Q: What does r²SCAN+rVV10 give for a C atom (in C5H5; bonded to H and 2 C, and to W of the surface; C-C 1.47 to 1.48 Å, C-surface W 2.36 Å; one of 2 alike) of the adsorbed product of the step CoCp2 → Co(C5H5)* + C5H5* on clean W(110) surface (surface coverage 0.88 nm⁻²) (remark: the product may have lower forms)?
A: The C-H bond distance is 1.08 Å and the vertical position with respect to the top non-H surface atom prior to adsorption is 2.1 Å.

Task: estimate the r²SCAN+rVV10 result for a C atom (in CH3; bonded to 3 H, and to Si of the surface) of reacted ZnMe2 (split into CH3ClZn (with Cl from the slab, with no bond to the surface) and CH3 (on Si)) on 2×1-reconstructed Si(100) slab with both atoms of every dimer singly Cl-terminated (surface coverage 0.85 nm⁻²) (remark: other products may be lower).
Answer: C-H bond distance 1.09 Å, C–Si(surf) bond length 1.88 Å and vertical position with respect to the top non-H surface atom prior to adsorption -0.1 Å

Q: What does r²SCAN+rVV10 give for a C atom (in CH3; bonded to 3 H, and to C of the surface) of reacted SiMe3(NMe2) (split into C4H12NSi (on C) and CH3 (on C)) on symmetrically dimerized bare diamond(100)(2×1) surface (surface coverage 0.99 nm⁻²) (remark: other products may be lower)?
A: The C-H bond distance is 1.09 Å, the carbon–carbon bond length to the surface is 1.52 Å and the vertical position with respect to the top non-H surface atom prior to adsorption is 1.5 Å.

Q: What does r²SCAN+rVV10 give for a C atom (bonded to H, O and C, and to Co of the surface) of intact adsorbed butanal on clean Co(0001) surface (surface coverage 1.19 nm⁻²)?
A: The C-H bond distance is 1.09 Å, the C-O bond distance is 1.37 Å, the carbon–carbon bond length is 1.50 Å, the C–Co(surf) bond length is 1.99 Å and the vertical position with respect to the top non-H surface atom prior to adsorption is 2.1 Å.

Q: What does r²SCAN+rVV10 give for a C atom (bonded to 3 H and C; one of 2 alike) of intact adsorbed iPrOH on amorphous HfO$_{2}$ bearing 6.7 fluorine atoms per square nanometer (surface coverage 0.84 nm⁻²) (remark: one small patch, and a learned potential made the glass; the surface is metastable, as it has a lower form; a bond of the surface opens)?
A: The C-H bond distance is 1.09 Å, the carbon–carbon bond length is 1.51 Å and the vertical position with respect to the top non-H surface atom prior to adsorption is 1.7 Å.